HSE06 hybrid DFT predicts that orthorhombic YSc2AlN4 in Cmmm has a calculated electronic band gap of 1.21 eV.
vdW-DF-C09 gives rocksalt yttrium arsenide a calculated electronic band gap of 0.00 eV.
r2SCAN+D4 gives Cd4S3Se in Pmm2 a calculated electronic band gap of 1.36 eV.
r2SCAN meta-GGA gives orthorhombic BeCd4S2Se3 in Imm2 a calculated electronic band gap of 1.38 eV.